DFT results

[r²SCAN+rVV10] B4 Cu1 Li4 in P3̄m1: volume = 11.1 Å³ per atom
[HSEsol] Ca5 Ga1 Sb12 Zn12 in P3̄1m: volume = 24.6 Å³ per atom